Simulation summary

HSEsol predicts that the (101) facet of Mo₄VGeSi₂ (I4/mcm) (10.8 Å thick layer) has a calculated bandgap energy of 0.0 eV.